Computed values

tetragonal TiPt2Cu (No. 123), (212) face by r2SCAN+rVV10 -> surface energy 2.00 J/m2
monoclinic AgSn2As3 (No. 9), (11-1) face by r2SCAN+rVV10 -> surface energy 0.65 J/m2
triclinic Ir7MoN16 (No. 1), (11-1) face by r2SCAN -> surface energy 1.50 J/m2
monoclinic Rb3(SH)S (No. 14), (010) face by r2SCAN+rVV10 -> surface energy 0.25 J/m2